First-principles data

formula, symmetry, system, method, remark, result
SiHCl₃* → SiCl₃* + H* on Co(0001), -, -, rev-vdW-DF2, not checked against measurements, reaction energy (each species adsorbed separately) -1.55 eV
"Ir(CH₂CHCH₂)(CH₂CHCH)(a) → Ir(CH₂CHCH₂)(a) + CH₂CHCH(a), IrAl(110), Al/Ir termination", -, -, harmonic transition-state theory on rev-vdW-DF2, this method missed its lab check on barriers, "log10 of the forward rate constant in s⁻¹ (200 °C) 0.5; log10 of the forward rate constant in s⁻¹ (300 °C) 2.8; log10 of the forward rate constant in s⁻¹ (400 °C) 4.4; log10 of the backward rate constant in s⁻¹ (300 °C, per site at unit coverages) 9.8"
monoclinic Al₇BN₈, Cm, "antimony substituting for aluminum (Sb_Al), chemically ordered alloy, 4b site, 4 N neighbors, mean bond length 1.90 Å", G0W0 from r²SCAN + r²SCAN relaxation energies, a charge may not be stable; the host's gap may be too narrow; not converged with the cell's size; not checked against measurements, transition level above valence band (+2/+1) 3.08 eV; transition level above valence band (+1/0) 3.11 eV
a 5-atom In cluster on bare α-Al2O3(0001), -, "lowest form found, unreacted with the surface", r²SCAN+rVV10, this method missed its lab check; the flat form isn't level, binding energy per atom against isolated adatoms (positive if bound) 0.48 eV; energy to detach one atom as an isolated adatom 0.66 eV; binding energy per atom against free atoms (positive if bound) 2.26 eV; energy to split into adsorbed clusters of 3 and 2 atoms 0.98 eV
pseudomorphic Ta on W(100), -, -, r²SCAN+rVV10, -, biaxial misfit strain (positive if stretched) (against its own bcc (100)) -4.0 %
CH₃CH(CH₃)NCH₂* on Ni(111), -, -, rev-vdW-DF2, this method missed its lab check on binding energies, harmonic free energy of adsorption at 10 Pa (200 °C) -0.11 eV; harmonic free energy of adsorption at 10 Pa (300 °C) 0.17 eV; harmonic free energy of adsorption at 10 Pa (400 °C) 0.45 eV
CH₃N(CH₃)CH₂CHN(CH₃)CH₃ adsorbed on the Al/Ni termination of NiAl(110), -, -, rev-vdW-DF2, this method missed its lab check, "formation energy (against CH4(g), NH3(g) and H2(g)) 4.85 eV"
C, Fd-3m, "O migration by the interstitial mechanism, path: the lowest for long-range travel, charge 0", GGA-PBEsol, the same calculation in r2SCAN missed its lab check, migration volume (positive if pressure raises the barrier) 0.0 Å³; slope of the migration barrier with tensile biaxial strain in the (001) plane (minimum over orientations) -194 meV/%; slope of the migration barrier with tensile biaxial strain in the (001) plane (maximum over orientations) 386 meV/%; slope of the migration barrier with tensile strain under uniaxial stress along [110] (minimum over orientations) -96 meV/%; slope of the migration barrier with tensile strain under uniaxial stress along [110] (maximum over orientations) 215 meV/%
cluster of 4 Au atoms on Mo(110), -, "most stable configuration found, no reaction with the surface", GGA-PBEsol, "the same calculation in r2SCAN+rVV10 missed its lab check; a larger cell may hold a lower, longer shape", binding energy per atom against isolated adatoms (positive if bound) 0.10 eV; energy to detach one atom as an isolated adatom 0.16 eV; energy per atom relative to the bulk metal -0.44 eV; binding energy per atom against free atoms (positive if bound) 4.17 eV; energy to split into adsorbed clusters of 2 and 2 atoms 0.22 eV
rock salt MgO, -, "iron substituting for magnesium (Fe_Mg), 1 × 10^20 defects per cm^3, each with charge +1 and 5 unpaired electrons, no phonon scattering by free carriers", PBEsol (partly with r²SCAN force constants) + T-matrix and Boltzmann transport, the same calculation in r2SCAN missed its lab check on dopants that give free carriers; the defect's scattering is probably a little low; leaves out scattering by the defect's spin or reorientation, lattice thermal conductivity at 200 K 67.5 W/(m K); lattice thermal conductivity at 400 K 33.9 W/(m K); lattice thermal conductivity at 600 K 21.9 W/(m K)
amorphous InGaZnO4, -, "Zn atom (with a share of the trapped electrons; neighbours O at 2.00, 2.02 and 2.05 Å; nearest metal Zn at 2.51 Å; 1.75 Å from the defect) at an O vacancy (charge 0; the missing O was bonded to 1 Ga and 3 Zn; nearest metals Zn at 1.7 Å, Zn at 1.8 Å, Ga at 1.8 Å, Zn at 2.6 Å and In at 3.4 Å)", HSE06 ΔSCF on r²SCAN geometries, not checked against measurements; a learned potential made the glass, core-level Zn 2p binding-energy shift (relative to its element's mean in the defect-free film) 0.16 eV
reaction Rh(acac)(cod)* → Rh(acac)* + cod* on Rh(111) precovered with 3.8 NH per nm², -, "1.57 nm² cell, acac: acetylacetonate, cod: 1,5-cyclooctadiene", harmonic transition-state theory on RPBE//rev-vdW-DF2, "DFT didn't follow the whole path; may be too fast, as any rise to the separated fragments isn't counted; the reactant is unbound in this method, so this means little", log10 of the forward rate constant in s⁻¹ (200 °C) -8.2; log10 of the forward rate constant in s⁻¹ (300 °C) -4.3; log10 of the forward rate constant in s⁻¹ (400 °C) -1.5
β-Si₃N₄, -, "phosphorus substituting for nitrogen (P_N), N site, CN = 3 (Si), d_avg = 1.73 Å, M = 0 μB (q = +2), 1 μB (q = +1)", HISS + one-dimensional multiphonon theory with HSE06 coupling, "one charge is never the lowest (negative U); such values missed their lab check badly, and real capture can be far faster", direct multiphonon capture cross-section at 300 K (hole capture at charge +1) 2.6e-18 cm²
Ga₂O₃ in the amorphous phase, -, "O atom (bonded to 3 Ga; 3.36 Å from the defect) at interstitial H (charge +1; as a hydroxyl; nearest metals Ga at 2.3 Å, Ga at 2.4 Å, Ga at 2.5 Å, Ga at 2.7 Å and Ga at 3.1 Å)", HSE06 on r²SCAN geometries, such values missed their lab check; a learned potential made the glass, quadrupole coupling C_Q of ¹⁷O 6.28 MHz
Ni/Si-terminated NiSi(111) with Cl in a subsurface interstitial position, -, "axes b < a < c, 1.3 Cl atoms/nm², most stable site 2.15 to 4.3 Å deep", rev-vdW-DF2, "this method missed its lab check on pure metals; a whole plane shifted sideways, so it may depend on the slab's size; metastable, as a structure with a displaced host atom lies over 1 eV lower", "absorption energy (Cl taken from gaseous HCl minus ½ H2, negative if exothermic) 5.28 eV; energy relative to Cl on the surface 6.86 eV"
oxygen vacancy in TiN(111)/a-HfO₂/TiN(111) stack (+5.2 O/nm²), -, "5.5 angstrom from the electrode's outer atomic plane at interface no. 1, inside non-crystalline HfO₂, bonding partners 4 Hf, 8.6×10¹³ per square centimetre", HSE06, one site in one model; includes a false magnetism of the electrode, "number of Bader electrons that the electrode gains from the defect 0.15; shortest distance across the vacancy, Hf-Hf 3.08 Å"
reaction Ru(PhEt)(chd)* + O* → Ru(cyclo[CH2CHCHCHCHCH])(PhEt)* + OH* on Ru(0001) precovered with 7.5 O per nm², -, "1.59 nm² cell, PhEt: ethylbenzene, chd: 1,3-cyclohexadiene", RPBE//rev-vdW-DF2, the clean surface's cell may differ in width, "energy of the transition state less that on the clean surface, both relative to the gas -0.20 eV"
gas-phase dissociative electron attachment e⁻ + C5F10O → i-C3F7 + CF3CO⁻, -, parent molecule: perfluoro(3-methyl-2-butanone), r²SCAN-D4//ωB97X-D3(BJ), not checked against measurements, thermochemical threshold energy at 0 K 1.68 eV
gaseous Si(OMe)3(OPh), -, name: trimethoxy(phenoxy)silane, ωB97M-V without VV10//ωB97X-D3(BJ), -, dipole moment 0.80 D
dication [Ce(H₂PO₄)(OH)(H₂O)₆]²⁺ in water, -, "dodecahedral, singlet, ligand bound by 1 phosphoryl O, protonated at phosphoryl O ×2; ligand, in any protonation state: phosphate", ωB97M-V/SMD//B3LYP-D4 with no outer waters, -, HOMO energy -11.109 eV; LUMO energy (may be a diffuse state) -2.115 eV; continuum solvation energy -1125.8 kJ/mol; dipole moment (about the center of mass) 27.50 D
a vacancy of Se beside a vacancy of Se in the same plane in free-standing monolayer SnSe (puckered), -, -, r²SCAN+rVV10, an unsure charge correction; such values missed their lab check, transition level above valence band (+2/+1) 0.20 eV; transition level below conduction band (+2/+1) 1.19 eV; transition level relative to the vacuum level (+2/+1) -4.46 eV; transition level above valence band (0/-2) 0.99 eV; transition level below conduction band (0/-2) 0.40 eV; transition level relative to the vacuum level (0/-2) -3.66 eV
α-quartz SiO₂, -, "complex formed by arsenic substituting for silicon and nitrogen substituting for oxygen (As_Si–N_O), charge +1, spin 1/2, about C1 symmetry, nucleus: O with 2 Si at 1.60 to 1.62 Å, 2.67 Å from the atom with the most spin", DD-PBE0 on HSE06 geometries, -, isotropic ¹⁷O hyperfine coupling a -4.02 MHz; axial ¹⁷O hyperfine coupling b (A∥ = a + 2b) -6.33 MHz; quadrupole coupling eQVzz/h of ¹⁷O -5.49 MHz; net spin on the atom (in its Voronoi cell) 0.032 electrons
gas-phase reaction [Zn(NEtMe)2]2 → 2 Zn(NEtMe)2, -, -, ωB97M(2)//PBE0-D3(BJ), not checked against measurements, dissociation enthalpy at 298 K 168.1 kJ/mol
"ZrCl4 adsorbed on Ir(111), with a quarter layer of O in fcc hollows (2×2)", -, "coverage 0.98 per nm², intact", r²SCAN+rVV10, -, deformation energy of the surface 0.31 eV; deformation energy of the adsorbate 1.50 eV; interaction energy of the deformed adsorbate and surface -4.36 eV; nonlocal dispersion term of the adsorption energy -0.80 eV; zero-point energy change on adsorption 0.02 eV; highest harmonic wavenumber of the adsorbate 392 cm-1
unsupported (111) nanosheet comprising 5 cationic layers of orthorhombic Pca21-Hf₀.₅Zr₀.₅O₂, -, "polar axis c, Hf and Zr in alternate planes, at -1.5% biaxial strain, with 1 × (OH⁻ added on the positive face and H⁺ added on the negative face) per 44 Å² cell", r²SCAN+rVV10, not checked against measurements, change from the bulk in the spacing between cation layers 1 and 2 (counted from the polarization's positive face) 0.3 %; change from the bulk in the spacing between cation layers 2 and 3 (counted from the polarization's positive face) -0.2 %; change from the bulk in the spacing between cation layers 3 and 4 (counted from the polarization's positive face) 0.1 %; change from the bulk in the spacing between cation layers 4 and 5 (counted from the polarization's positive face) -0.3 %
the transition state of the gas-phase reaction Al(CH3)3 + Si(NH2)(OSiH3)3 → Al(CH3)2(NH2) + Si(CH3)(OSiH3)3, -, singlet path; second reactant: a molecular model of an amino group on oxide; surface modeled: silicon oxynitride, ωB97X-D3(BJ), -, Al-C distance (breaking bond) 2.11 Å; Al-C Mayer bond order (breaking bond) 0.59; Si-N distance (breaking bond) 1.87 Å; Si-N Mayer bond order (breaking bond) 0.90; Al-N distance (forming bond) 1.93 Å; Al-N Mayer bond order (forming bond) 0.64
amorphous oxide of Ga and Zn in the atomic ratio 1:1, -, "O atom (bonded to 2 Ga and 1 Zn; 2.98 Å from the defect) at an O vacancy holding one H (charge +1; as H on metal; the missing O was bonded to 3 Ga; nearest metals Ga at 1.7 Å, Ga at 2.0 Å, Ga at 2.7 Å, Zn at 3.2 Å and Zn at 3.2 Å)", HSE06 on r²SCAN geometries, such values missed their lab check; a learned potential made the glass, quadrupole coupling C_Q of ¹⁷O 4.98 MHz
cubic Cu, Fm3̄m, "freestanding 0.62 nm (111) film, 3-atomic-layer slab, ordered N adsorption on the top side at a coverage of 9 × 10¹⁴ atoms/cm²", PBEsol on rescaled r²SCAN geometries, not checked against measurements, "adsorption energy per N atom (against ½ N2, negative if bound, without zero-point energy) 1.74 eV"
electron-induced dipolar dissociation of gaseous WClBr₂ into Br⁻ and WClBr⁺, -, -, B2GP-PLYP-D3(BJ)//ωB97X-D3(BJ), not checked against measurements, thermochemical threshold energy at 0 K 8.52 eV
gas-phase reaction TiCp2(OiPr)2 → TiCp2(OH)(OiPr) + propene, -, -, PBE0-D3(BJ), not checked against measurements, reaction enthalpy at 298 K 76.3 kJ/mol; reaction entropy at 298 K and 1 bar 194 J/(mol K)
baddeleyite (ZrO₂), -, "tungsten substituting for zirconium (W_Zr), spin state with total moment 1 μB for defect charge +1 and 2 μB for defect charge 0", DD-r²SCAN, such values missed their lab check, emission width at 0 K (electron capture at charge +1) 0.58 eV
"H-covered silicon (001) surface with 2×1 periodicity, apart from the reaction site, containing one subsurface As atom just under the reaction site", -, "reaction Ge2H6(g) → GeH3* + GeH3* (dissociative adsorption) at the two atoms of one dimer (bare Si and bare Si), surface cell area 2.36 nm²", transition-state theory on r²SCAN+rVV10, this method missed its lab check on barriers, "log10 of the rate constant of crossing the barrier in s⁻¹ (from the adsorbed state, 800 °C) 9.4; log10 of the rate constant of crossing the barrier in s⁻¹ (from the adsorbed state, 1000 °C) 9.9"